1. surface decomposition of MoO2Cl2* to MoO2Cl* + Cl* on the Si termination of Mo3Si(110): r2SCAN+rVV10//rev-vdW-DF2 (remark: the same calculation in rev-vdW-DF2 missed its lab check; it probably has a faster way to split) intrinsic activation energy of the surface step, from the adsorbed reactant 0.30 eV, transition-state energy relative to the gas-phase reactant -2.89 eV
2. hydroxylated monoclinic ZrO2 (-111) surface with a bridging OH density of 4.5 nm⁻², reaction O-H* + SiMe2(NMe2)2 → O-SiMe2(NMe2)* + HNMe2 (SiMe2(NMe2)2 = bis(dimethylamino)dimethylsilane), 1.33 nm² surface unit cell: r2SCAN+rVV10 (remark: this method missed its lab check on barriers; includes a rearrangement of the surface) surface reaction barrier starting from the adsorbed state 1.04 eV
3. amorphous In-Ga mixed oxide with a molar In-to-Ga ratio of 1:1, O atom (neighbours Ga at 1.92 Å (which has 5 O), In at 2.15 Å (6 O), In at 2.22 Å (6 O), In at 2.28 Å (6 O)), quenched structure 1, no defects: r2SCAN (remark: not checked against measurements; a learned potential made the glass) initial-state ΔBE(O 1s) vs. the O mean in the defect-free film 0.09 eV
4. aqueous [Ni(C5HF6O2)(H2O)4]⁺, octahedral, triplet, ligand bound by 2 carbonyl O; ligand, in any protonation state: hexafluoroacetylacetonate: B3LYP-D4/C-PCM with no outer waters bond length from Ni to the ligand's carbonyl O 2.033 Å, shortest nickel–water bond length 2.088 Å, length of the longest nickel–water bond 2.098 Å
5. amorphous In-Ga oxide (In:Ga = 1:2), Ga atom (bonded to 4 O; to 5 O without the defect; 2.21 Å from the defect) at an O vacancy holding one H (charge +1; as H on metal; the missing O was bonded to 2 In and 2 Ga; nearest metals Ga at 1.8 Å, Ga at 2.2 Å, In at 2.3 Å, In at 2.7 Å and Ga at 3.5 Å): HSE06 on r2SCAN geometries (remark: such values missed their lab check; a learned potential made the glass; includes a lasting rearrangement of the glass; the sign means little, as η is near 1) ⁷¹Ga QCC (C_Q) 14.2 MHz
6. a-SiO2 with a surface OH coverage of 4.1 per nm², reaction C5H9O2* + H2O → tBuCOOH + OH* at a full inhibitor layer of pivalic acid (bound by tBuCOOH + OH* → C5H9O2* + H2O; 2.8 per nm²), 1.45 nm² slab cell, gas phase at 10 Pa: transition-state theory on HSE06-D3(BJ)//r2SCAN+rVV10 (remark: r2SCAN+rVV10 missed its lab check on layers' densities and losses; one patch of a glass that a learned potential made; the slab has a lower form) EA (Arrhenius) for volatile product desorption at 250 °C 0.57 eV, common logarithm of k_des in s⁻¹ for the volatile product at 250 °C 11.2
7. 4H-SiC, Al_C defect, 4H structure, defect on C_h with net charge +1 and 2 unpaired electrons, carrier scattering not included, 1e20 defects per cm³, mean over crystal directions: HSE06 (partly with r2SCAN force constants) + T-matrix and Boltzmann transport (remark: the same calculation in r2SCAN missed its lab check on dopants that give free carriers; the defect's scattering is probably a little low; leaves out scattering by the defect's spin or reorientation; from a small supercell, whose images affect the defect strongly) phonon thermal conductivity kph at 300 K for a Casimir length of 20 nm 22.7 W m⁻¹ K⁻¹, phonon thermal conductivity kph at 300 K for a Casimir length of 100 nm 44.3 W m⁻¹ K⁻¹, phonon thermal conductivity kph at 300 K for a Casimir length of 1000 nm 75.6 W m⁻¹ K⁻¹
8. gaseous Mo(CO)6⁻, doublet, anion of: hexacarbonylmolybdenum: ωB97X-D3(BJ) Hirshfeld atomic charge of Mo 0.16 e, lowest CO ligand charge (Hirshfeld) -0.31 e, most positive stockholder (Hirshfeld) charge on a single carbon monoxide ligand -0.16 e, Hirshfeld spin population ρ_spin(Mo) 0.10, Hirshfeld spin population per carbonyl ligand (minimum value) 0.01, highest spin population of a single coordinated CO from Hirshfeld analysis 0.54
9. WC-type NbN [No. 187], cell and coordinates from the r²SCAN meta-GGA: HSE06 (remark: its Fermi surface is small, so slight doping could change this greatly) Fermi velocity averaged over the Fermi surface 4.70 ×10⁵ m/s
10. wurtzite-type CoO(0001) surface with a bridging OH coverage of 5.7 nm⁻² (model of the native oxide of Co), reaction Hacac → acac* + H* (by O-H scission; Hacac = acetylacetone (enol)), 1.40 nm² surface unit cell: HSE06-D3(BJ)//r2SCAN+rVV10 (remark: not checked against measurements) ΔE_rxn (separated reactants → adsorbed products) -1.74 eV
11. bare NiAl(110) slab, inhibitor layer of aniline (bound by aniline → C6H6N* + ½ H2), 0.92 nm² surface unit cell: optB88-vdW//r2SCAN+rVV10 (remark: r2SCAN+rVV10 missed its lab check on layers' densities and losses) incremental reaction energy per molecule from 0 to 1.1 molecules per nm² -0.57 eV, incremental reaction energy per molecule from 1.1 to 2.2 molecules per nm² -0.77 eV, incremental reaction energy per molecule from 2.2 to 3.2 molecules per nm² -0.80 eV, incremental reaction energy per molecule from 3.2 to 4.3 molecules per nm² -0.86 eV, incremental reaction energy per molecule from 4.3 to 5.4 molecules per nm² 0.53 eV
12. bond scission of adsorbed N2O that gives NO* and N* on cobalt (0001): harmonic transition-state theory on RPBE//rev-vdW-DF2 log10 of the backward rate constant in site⁻¹ s⁻¹ at 300 °C and unit coverages -4.6, log10 of the probability of reaction per surface impingement from the gas at 300 °C -9.4